Simulation summary

crystal & symmetry & theory & result \\
\hline
TiCoIrSn & F$\bar{4}$3m & r²SCAN & minimum cobalt–tin bond distance d$_{min}$ 2.70 Å; minimum titanium–cobalt bond distance d$_{min}$ 2.70 Å; minimum titanium–iridium bond distance d$_{min}$ 2.70 Å \\
GdRuSi & P4/nmm & r²SCAN & absorptive part of the interband relative permittivity at 3 eV 9.3; absorptive part of the interband relative permittivity at 5 eV 9.7 \\